DFT results

Formula	Symmetry	Case	Theory	Remark	Energy of substitution [eV]
tetragonal CuSrO<sub>2</sub>	-	gold at the copper position, on 1 of 8 sublattice sites	r2SCAN	-	1.33
Mg4Au5Cu	P4/mmm	Cd substituting for Mg (8-fold site), 1 in 16	rev-vdW-DF2	doubtful: it includes the strain energy of another functional's geometry	0.77
WCrN<sub>2</sub>	No. 8	indium at the chromium position, on 1 of 8 sublattice sites	HSE06	doubtful: it includes the strain energy of another functional's geometry	2.82
Ga<sub>6</sub>NP<sub>2</sub>As<sub>3</sub>	No. 6	carbon at the nitrogen position, on 1 of 4 sublattice sites	SevenNet-0+D3(BJ) (machine-learned potential)	-	1.58